Simulation summary

We ran r2SCAN+rVV10 on WSb2O6 in Fmm2 and found that its magnetic moment is 0.00 μ_B/atom. When Ba24Nb15SbO64 in R3m is calculated with r²SCAN, the ρ is 5.34 g/cm³, the E_compound − E_competing phases is 28 meV atom⁻¹ and the atomization energy per atom is 6.28 eV per atom. When silver in an interstitial position (Ag_i) in antifluorite dimagnesium silicide is calculated with the study of a defect (r2SCAN, against HSE06's band edges), the defect formation energy for a midgap Fermi level, minimized over the allowed atomic chemical potentials is 0.96 eV and the energy to form the interstitial from its elemental reservoir at a mid-gap Fermi level is 0.84 eV. When a neutral vacancy on the iridium sublattice (V_Ir) in NiIr2 in Immm, orthorhombic (Ir-rich conditions) is calculated with r²SCAN, the formation enthalpy is 1.82 eV. When HfZrRh2 in Cmcm is calculated with r²SCAN, the B_0 is 181 GPa. We ran r²SCAN on NaCaAsO4 in Cmcm, orthorhombic and found that its ρ is 3.51 g/cm³, its E_compound − E_competing phases is 23 meV atom⁻¹ and its atomization energy per atom is 4.76 eV per atom. We ran PBE0 on Mg8NiSc15O32 in C2/m, monoclinic (remark: the magnetic order is undecided) and found that its largest local moment is 0.90 μ_B and its μ_0M is 0.02 T. We ran HSE06 on Y3Au3Sb4 in I-43d, cubic and found that its calculated VBM–CBM gap is 0.97 eV.